SevenNet-l3i5 (machine-learned potential) run on LuYZrTa (#25), (001) in-plane biaxial strain of -2.25% finished: E_strained − E_unstrained = 10.17 meV per atom, mean in-plane normal stress in the tension-positive convention = -2.939 GPa
SevenNet-0 (machine-learned potential) run on Co5Cu3 (#42) (remark: without LO-TO splitting) finished: ω_max(Γ) = 253 cm^-1